La2MgIn9 (P4/mmm) | r2SCAN | field gradient Vzz (La): 0.41 ×10²¹ V/m² | field gradient's asymmetry (La): 0.00 | quadrupole coupling size (La): 2.04 MHz | highest NQR line (La): 0.436 MHz | field gradient Vzz (Mg): -0.05 ×10²¹ V/m² | field gradient's asymmetry (Mg): 0.00
ordered Rb2.5Li0.5Bi (P63/mmc, No. 194) | r2SCAN+rVV10 | nearest neighbours (Li–Bi): 2.67 Å | nearest neighbours (Rb–Bi): 3.69 Å | nearest neighbours (Rb–Li): 3.69 Å
thorium plutonium oxide Th2PuO6 (P-3m1, No. 164) | r2SCAN+U | energy above hull: 10 meV/atom | density: 10.47 g/cm³
SrPdAgGa2 (P4/nmm) | r2SCAN | quadrupole coupling size (Pd): 98.4 MHz | highest NQR line (Pd): 29.5 MHz | field gradient Vzz (Ag): -1.94 ×10²¹ V/m² | field gradient's asymmetry (Ag): 0.00